DFT results

Ca3Cu4Ge4 (space group Immm, no. 71) (face: (1 1 4)) was studied in r2SCAN+rVV10, where its surface energy of the lowest termination of (114) equals 1.08 J/m².
Within r2SCAN, UMg2Rh5 (space group I4/mmm, no. 139) (face: (1 1 4)) is found to have a surface energy of the lowest termination of (114) of 1.68 J/m².